Calculated properties

FeRu2Al3 (Cmmm) by r2SCAN → total magnetic moment per atom 0.0 μ_B/atom
Y5SiSe4 (I4/m) by r2SCAN → total magnetic moment per atom 0.0 μ_B/atom
sillenite bismuth silicon oxide by r2SCAN → total magnetic moment per atom 0.0 μ_B/atom
IrTe (P-3m1) by r2SCAN+D4 → total magnetic moment per atom 0.0 μ_B/atom
Cs7MgTe5F23 (P-1) by r2SCAN+rVV10 → total magnetic moment per atom 0.0 μ_B/atom
ZrAl2Ge (Pmma) by r2SCAN → total magnetic moment per atom 0.0 μ_B/atom
Y2PdAu3 (P4mm) by LDA → total magnetic moment per atom 0.0 μ_B/atom
La3SbTe3 (P213) by r2SCAN+rVV10 → total magnetic moment per atom 0.0 μ_B/atom
Al2SiSe (Pna21) by HSE06 → total magnetic moment per atom 0.0 μ_B/atom
Zr2NiN (Cmcm) by r2SCAN → total magnetic moment per atom 0.0 μ_B/atom
rhodium monoboride (RhB) (P6_3/mmc) by r2SCAN+rVV10 → total magnetic moment per atom 0.0 μ_B/atom
Tl2Mg12Zn12Te13Se13 (R3) by HSEsol → total magnetic moment per atom 0.0 μ_B/atom
YV31C32 (Pm-3m) by r2SCAN → total magnetic moment per atom 0.0 μ_B/atom
NiRh3O8 (Pmmm) by r2SCAN → total magnetic moment per atom 0.0 μ_B/atom
Mo4O7 (P-1) by r2SCAN → total magnetic moment per atom 0.0 μ_B/atom
Ba3AgAu (Pnma) by r2SCAN+rVV10 → total magnetic moment per atom 0.0 μ_B/atom